Computed values

## rutile SnO₂, tin-site zirconium (Zr_Sn), μi = μi(pure element) for every species
hybrid DFT (HSE06) results
remark: a hybrid suits this metal reservoir poorly; not checked against measurements
E_form (EF at midgap): -5.36 eV
most stable charge state with the Fermi level at midgap: 0.00 e
defect formation energy at the valence band maximum (q = 0): -5.36 eV

## the gas-phase reaction Rh(MeCp)(C2H4)2 → Rh(MeCp)(C2H4) + C2H4
r2SCAN-D4//PBE0-D3(BJ) results
remark: not checked against measurements
bond dissociation enthalpy at 298 K: 176.6 kJ/mol

## Zn(C₂H₅) + H → Zn + C₂H₆ (all species adsorbed on W(110))
harmonic transition-state theory on optB88-vdW//rev-vdW-DF2 results
remark: the same calculation in rev-vdW-DF2 missed its lab check on barriers; a lower path, on which other bonds change too, may exist
200 °C forward rate constant per site at unit coverages, log10(k/s⁻¹): -2.8
300 °C forward rate constant per site at unit coverages, log10(k/s⁻¹): -0.1
400 °C forward rate constant per site at unit coverages, log10(k/s⁻¹): 1.9
log10 of the reverse rate constant in s⁻¹ at 300 °C, per site at unit coverages: 0.4

## sinoite (Si₂ON₂), oxygen-site boron (B_O)
DFT (r2SCAN) results
nearest-neighbor B-Si distance (charge state -2): 1.86 Å
off-center distance of the B dopant, charge state -2: 0.80 Å

## gaseous Ru(EtCp)Me(CO), name: carbonyl(ethylcyclopentadienyl)(methyl)ruthenium
ωB97X-D3(BJ) results
shortest central atom–ligand distance d(Ru–C): 1.874 Å
longest center-to-ligand Ru–C distance: 2.257 Å
C–Ru–C valence angle: 92 °
smallest C-Ru-EtCp angle: 127 degrees
largest C-Ru-EtCp angle: 131 degrees

## zinc-blende GaAs, complex of an arsenic-site vacancy and arsenic-site carbon (V_As–C_As), charge 0, atom: Ga with 1 C at 1.98 Å and 2 As at 2.46 Å, 2.0 Å from the defect
DFT (r2SCAN) results
QTAIM atomic charge of Ga in the ground state: 0.79 e
Ga Bader charge variation ΔQ with respect to the perfect lattice: 0.12 e

## NH₂/NH-terminated β-Si₃N₄(0001) (6.0 and 6.0 nm⁻², respectively), etch step (*N)2(*NH)SiF + ClF3(g) → (*N)2SiF2 + *NH(ClF2) (ClF3 breaking the Si-N back bond (to *NH)), in-plane supercell area: 1.50 nm2
HSE06-D3(BJ)//r2SCAN+rVV10 results
remark: not checked against measurements; other bonds change too
ΔE (separated reactants → product, best site): 1.55 eV

## A-type La₂O₃, hydrogen in an interstitial position (Hᵢ), net magnetization 0 μB (q = +1), 1 μB (q = 0)
DFT (r2SCAN) results
remark: one charge is never the lowest (negative U); such values missed their lab check
Franck–Condon shift dFC in charge state +1, from the geometry of charge state 0: 0.89 eV
Huang–Rhys factor in charge state +1, starting from the geometry of charge state 0: 26
effective mode energy in charge state +1, one-dimensional +1/0 configuration coordinate: 28 meV
effective mode energy in charge state 0, one-dimensional +1/0 configuration coordinate: 24 meV

## gaseous Nb(NMe2)5⁻, doublet, anion of: pentakis(dimethylamido)niobium
ωB97X-D3(BJ) results
stockholder (Hirshfeld) charge on Nb: 0.79 e
minimum Hirshfeld charge of any NMe2 ligand: -0.38 e
highest charge on one dimethylamino ligand from Hirshfeld population analysis: -0.33 e
unpaired spin population on niobium from Hirshfeld analysis: 0.78
lowest Hirshfeld spin population (Nα − Nβ) of one dimethylamido ligand: 0.01
highest Hirshfeld spin population of any NMe2 group: 0.07

## gaseous CF3OCF=CF2⁺, doublet, cation of: perfluoro(methyl vinyl ether)
ωB97X-D3(BJ) results
highest Hirshfeld-partitioned spin population at a single F center: 0.10
minimum Hirshfeld spin population on any C atom: 0.01
highest Hirshfeld-partitioned spin population at a single C center: 0.35
unpaired spin population on oxygen from Hirshfeld analysis: 0.15

## Nb–I pair (neutral atoms, isolated), different orbitals for different spins, lowest state found
scalar-relativistic MP2 results
remark: unlike r2SCAN's
net number of unpaired electrons at 0.6 Å: 2
net number of unpaired electrons at 1 Å: 0.00
net number of unpaired electrons at 1.1 Å: 0.00
net number of unpaired electrons at 1.5 Å: 2
net number of unpaired electrons at 1.6 Å: 2
net number of unpaired electrons at 1.8 Å: 2

## Ru in P6₃/mmc, No. 194, substitutional Al solute on the Ru site at the (0001) deformation fault (I2)
DFT (r2SCAN) results
nearest-neighbour distance of Al at the site closest to the fault plane: 2.706 Å
Bader charge on Al in the bulk-like region far from the fault: 2.05 e
Al nearest-neighbour distance far from the fault plane: 2.663 Å
V_rel (far from the fault): 0.7 Å³